DFT results

| Compound | Symmetry | System | Method | Remark | Result |
|---|---|---|---|---|---|
| In3Na5O4 | #8 | - | rev-vdW-DF2 | doubtful: the gap is so narrow that the bands may be crossed or inverted | computed band gap 0.06 eV |
| Se4VW | - | freestanding sheet | r²SCAN+rVV10 | - | net magnetic moment μ 0.16 μ_B/atom |